First-principles data

We ran r2SCAN on Pd3Ag4Au (Immm, No. 71) and found that its mean imaginary dielectric constant ε₂ due to interband transitions at wavelengths of 800 to 2500 nm is 24.
We ran r2SCAN+rVV10 on SrAu2Sb2 (P21/m, No. 11) and found that its mean imaginary dielectric constant ε₂ due to interband transitions at wavelengths of 800 to 2500 nm is 20.
When Ti5Ru4Rh (P4/mmm, No. 123) is calculated with r2SCAN, the mean imaginary dielectric constant ε₂ due to interband transitions at wavelengths of 800 to 2500 nm is 26.
When SrRhCu2 (Pmmn) is calculated with r2SCAN, the mean imaginary dielectric constant ε₂ due to interband transitions at wavelengths of 800 to 2500 nm is 27.
We ran r2SCAN+rVV10 on PdAsSe3 (P21/m) and found that its mean imaginary dielectric constant ε₂ due to interband transitions at wavelengths of 800 to 2500 nm is 27.
When SrCu2GeSi (I4mm, No. 107) is calculated with r2SCAN, the mean imaginary dielectric constant ε₂ due to interband transitions at wavelengths of 800 to 2500 nm is 12.
When Y2ScIn (P4/mmm, No. 123) is calculated with r2SCAN, the mean imaginary dielectric constant ε₂ due to interband transitions at wavelengths of 800 to 2500 nm is 35.
We ran r2SCAN on Ni4Ga3Al (P4/mmm, No. 123) and found that its mean imaginary dielectric constant ε₂ due to interband transitions at wavelengths of 800 to 2500 nm is 3.2.